formula; space group; theory; result
orthorhombic BaSm2CoO5; Imm2; HSE06 hybrid DFT; "ρ_calc 7.35 g/cm³; energy relative to the most stable decomposition products -8 meV per atom"
tetragonal SrNdGaO4; I4mm; BEEF-vdW; atomic volume 13.5 A^3/atom
rhombohedral SnAsTe3; R3m; r²SCAN+rVV10; magnetic moment per atom 0.00 μB per atom
monoclinic Sn5Se6; C2/m; Eliashberg theory (on r²SCAN's linear response, with PBEsol's spin-orbit correction); "γ (r2SCAN, with SOC correction if any) 16.85 mJ/(mol K²); superconducting transition temperature from anisotropic Eliashberg theory in r2SCAN, including any correction for spin-orbit coupling 4.6 K; electron-phonon coupling constant λ 0.85; Tc (iso. Eliashberg, r2SCAN, incl. any SOC correction) 4.5 K; relative width of the superconducting gap distribution on the Fermi surface in r2SCAN, with any spin-orbit coupling correction 36 %; clean-limit λL (r2SCAN, SOC-corrected where applicable) 101 nm"